[ωB97M-V//ωB97X-D3(BJ)] F⁺ elimination from PtOF⁺ in vacuum to yield PtO (remark: not checked against measurements; unsure, as CCSD(T) disagrees): reaction energy for dissociation at 0 K = 10.46 eV
[ωB97M-V//ωB97X-D3(BJ)] gas-phase dissociation MoO2Cl2(py)⁻ → MoOCl2(py) + O⁻, py: pyridine (remark: not checked against measurements; a ground state's spin is unsure): reaction energy for dissociation at 0 K = 6.05 eV
[ωB97M-V//ωB97X-D3(BJ)] Mo⁻ + PF3 dissociation channel of gaseous Mo(PF3)⁻ (remark: not checked against measurements; a ground state's spin is unsure; spin-contaminated): reaction energy for dissociation at 0 K = 0.45 eV
[ωB97M-V//ωB97X-D3(BJ)] gas-phase dissociation tBuCOOH⁺ → (CH3)3CCO2 + H⁺, parent molecule: pivalic acid (remark: not checked against measurements): reaction energy for dissociation at 0 K = 8.27 eV
[ωB97M-V//ωB97X-D3(BJ)] elimination of a neutral O atom from the gas-phase CH3OO⁺ cation, with rearrangement of the resulting OCH3⁺, parent molecule: methylperoxyl radical (remark: not checked against measurements; the ion is at best metastable): reaction energy for dissociation at 0 K = -0.33 eV
[ωB97M-V//ωB97X-D3(BJ)] anion dissociation (TaI2⁻ → TaI + I⁻, gas phase) (remark: not checked against measurements; a ground state's spin is unsure): reaction energy for dissociation at 0 K = 2.98 eV
[ωB97M-V//ωB97X-D3(BJ)] unimolecular decomposition of the free ZrCl3(NC4H8) cation to Cl + ZrCl2(NC4H8)⁺, ligand: pyrrolidino (remark: not checked against measurements): reaction energy for dissociation at 0 K = 3.47 eV
[ωB97M-V//ωB97X-D3(BJ)] the gas-phase dissociation MoF2(OH)⁻ → MoF(OH)⁻ + F (remark: not checked against measurements; a ground state's spin is unsure): reaction energy for dissociation at 0 K = 5.61 eV
[ωB97M-V//ωB97X-D3(BJ)] the gas-phase dissociation BH(OH)⁺ → BH⁺ + OH (remark: not checked against measurements): reaction energy for dissociation at 0 K = 8.44 eV
[ωB97M-V//ωB97X-D3(BJ)] gas-phase fragmentation pathway [CaO]⁺ → [O]⁺ + Ca (remark: not checked against measurements): reaction energy for dissociation at 0 K = 11.14 eV
[ωB97M-V//ωB97X-D3(BJ)] the gas-phase dissociation Hf(NMe2)(OMe)⁺ → Hf(NMe2) + OCH3⁺ (rearranged) (remark: not checked against measurements): reaction energy for dissociation at 0 K = 6.24 eV
[ωB97M-V//ωB97X-D3(BJ)] gas-phase dissociation ZrCl3(OiPr)⁺ → ZrCl3 + OiPr⁺ (rearranged) (remark: not checked against measurements): reaction energy for dissociation at 0 K = 0.53 eV